We ran r2SCAN+rVV10 on rhombohedral Al2O3 (0001) grown on GaAs (111)B and found that its work of separation is 1.62 J/m², its shortest distance across is 1.89 Å and its interface dipole is -0.823 eV.